Computed values

Compound	Space group	System	Theory	Closest He-Ta contact [angstrom]	Closest He-N contact [angstrom]	Distance from He to the nearest ideal N lattice site [angstrom]	Helium hopping distance [angstrom]
hexagonal tantalum mononitride (TaN)	P-6m2	interstitial He diffusion, at the highest saddle for diffusion in three dimensions, He next to 2 Ta and 3 N	DFT-r2SCAN	1.65	1.66	1.08	2.94